Calculated properties

Ag2CuSbS4 in I-4, tetragonal
functional: HSE06 hybrid DFT
B (HSE06): 55 GPa
shear modulus (HSE06): 18 GPa
elastic modulus E at the HSE06 level: 47.7 GPa

monoclinic silver(I,III) oxide
functional: HSE06 hybrid DFT
B (HSE06): 64.4 GPa
shear modulus (HSE06): 24 GPa
elastic modulus E at the HSE06 level: 64 GPa

Na2PtH6 (sodium platinum hydride) in Fm-3m, cubic
functional: HSE06 hybrid DFT
B (HSE06): 24 GPa
shear modulus (HSE06): 17 GPa
elastic modulus E at the HSE06 level: 41 GPa

Bi2CoFeO6 (bismuth cobalt iron oxide) in Cm, monoclinic
functional: HSE06 hybrid DFT
B (HSE06): 72 GPa
G-modulus: 26.6 GPa
elastic modulus E at the HSE06 level: 71 GPa

Pb3In4O12 (lead indium oxide) in P-1, triclinic
functional: HSE06 hybrid DFT
B (HSE06): 163 GPa
shear modulus (HSE06): 55 GPa
elastic modulus E at the HSE06 level: 149 GPa

titanium(III) oxide (Ti2O3) in C2/c, monoclinic
functional: HSE06 hybrid DFT
B (HSE06): 198 GPa
shear modulus (HSE06): 73 GPa
elastic modulus E at the HSE06 level: 196 GPa
lab value: Ti2O3 (R-3c): shear modulus = 94.5 GPa; Ti2O3 (α-Al2O3 type, R-3c): bulk modulus = 206.1 GPa (300 K, isothermal, Hill average of single-crystal constants, ultrasonic pulse)

Fe2WO6 (iron tungsten oxide) in P4_2/mnm, tetragonal
functional: HSE06 hybrid DFT
B (HSE06): 215 GPa
shear modulus (HSE06): 105 GPa
elastic modulus E at the HSE06 level: 271 GPa

Sr3Y4O9 (strontium yttrium oxide) in R32, rhombohedral
functional: HSE06 hybrid DFT
B (HSE06): 118 GPa
shear modulus (HSE06): 53 GPa
elastic modulus E at the HSE06 level: 137 GPa